Simulation summary

## tetragonal MgMoCu2 intermetallic (P4/mmm, tetragonal)
DFT (r2SCAN) results
average DOS within approximately ±0.2 eV of the Fermi level: 0.426 states/eV per atom
mean Fermi speed: 5.731 10⁵ m/s
arithmetic mean of the Voigt and Reuss shear moduli: 61.22 GPa
VRH Young's modulus: 158.9 GPa
elastic constant C11: 210.7 GPa
elastic constant C12: 83.09 GPa

## CrCo2Ni2 (C2/m)
r²SCAN+rVV10 results
remark: doubtful: it includes the strain energy of another functional's geometry
mixing enthalpy with respect to I4/m CrCo4 and I4/m CrNi4: 50.59 meV/atom

## triclinic Ba2Ga2Al2Se5S3 (P1, triclinic)
DFT (r2SCAN) results
formation energy from the elements: -1.47 eV per atom

## tetragonal hafnium ruthenium antimonide (HfRu2Sb2) (I4/mmm, tetragonal)
PET-MAD-S 1.6 (machine-learned potential) results
elastic constant C11: 161.4 GPa
elastic constant C12: 196.5 GPa
elastic constant C13: 104.6 GPa
elastic constant C33: 266.6 GPa
elastic constant C44: -10.29 GPa

## cubic mercury indium bromide (HgInBr) (F-43m, cubic)
DFT (LDA) results
mean atomic volume: 30.7 Å³ per atom

## Ta5Co (P2/m)
DFT (r2SCAN) results
theoretical E_gap: 0.00 eV

## PdAu2Ga (Fmmm)
HISS results
average DOS within approximately ±0.4 eV of the Fermi level: 0.241 states/eV per atom

## Pb2Sn2SeTe3 (R-3m)
r²SCAN+rVV10 results
remark: doubtful
electron effective mass m*: 0.13 m0